r²SCAN predicts that InTi3N2 (space group No. 194) has a magnetization M of 0.00 Bohr magnetons per atom.

r²SCAN predicts that Zr3PbN (space group No. 63) has a magnetization M of 0.00 Bohr magnetons per atom.

r2SCAN+U predicts that Sr2CuF6 (space group No. 64) (remark: the magnetic order is undecided) has a magnetization M of 0.11 Bohr magnetons per atom.

r²SCAN predicts that α-AgGaO2 (space group No. 166) has a magnetization M of 0.00 Bohr magnetons per atom.

r²SCAN gives NaPrPb (space group Pnma) (remark: 4f moments left out) a magnetization M of 0.00 Bohr magnetons per atom.

r2SCAN+rVV10 gives HoNi2Ge2 (space group No. 139) (remark: 4f moments left out) a magnetization M of 0.00 Bohr magnetons per atom.

r²SCAN gives SrHf(BO3)2 (space group R-3) a magnetization M of 0.00 Bohr magnetons per atom.

r²SCAN predicts that NbSi (space group Cmcm) has a magnetization M of 0.00 Bohr magnetons per atom.

HSE06+D3 predicts that GeTeSe (space group No. 11) has a magnetization M of 0.00 Bohr magnetons per atom.

r²SCAN predicts that ZnInON (space group No. 26) has a magnetization M of 0.00 Bohr magnetons per atom.

r2SCAN+D4 gives α-P4S4 a magnetization M of 0.00 Bohr magnetons per atom.

r²SCAN gives Ba3Mg4Sn4 (space group No. 71) a magnetization M of 0.00 Bohr magnetons per atom.

r²SCAN predicts that CuInTe2 (space group No. 122) has a magnetization M of 0.00 Bohr magnetons per atom.

r²SCAN predicts that Rb3BiO4 (space group R3c) has a magnetization M of 0.00 Bohr magnetons per atom.

r²SCAN gives ferroelectric LiTaO3 (space group R3c) a magnetization M of 0.00 Bohr magnetons per atom.

r²SCAN gives LiBeSb (space group No. 186) a magnetization M of 0.00 Bohr magnetons per atom.

r²SCAN gives TaNi9Sb2 (space group No. 123) (remark: the magnetic order is undecided) a magnetization M of 0.00 Bohr magnetons per atom.

r2SCAN+rVV10 predicts that Cd5Te4S (space group Imm2) has a magnetization M of 0.00 Bohr magnetons per atom.

r²SCAN predicts that Ti5Si2C3 MAX phase has a magnetization M of 0.00 Bohr magnetons per atom.

r2SCAN+rVV10 gives BiInO2 (space group No. 194) a magnetization M of 0.00 Bohr magnetons per atom.

r2SCAN+rVV10 predicts that Y3GaS6 (space group No. 36) has a magnetization M of 0.00 Bohr magnetons per atom.

r²SCAN predicts that ZnTaO3 (space group No. 2) has a magnetization M of 0.00 Bohr magnetons per atom.

r²SCAN predicts that La3As2Te (space group No. 12) has a magnetization M of 0.00 Bohr magnetons per atom.

r²SCAN predicts that CuMgVO4 (space group No. 63) has a magnetization M of 0.00 Bohr magnetons per atom.